Simulation summary

rVV10 predicts that FeBr3 in R-3 (-1.2% biaxial strain in the (0001) plane) has a lowest zone-center optical phonon frequency (negative if imaginary) of 51.88 1/cm.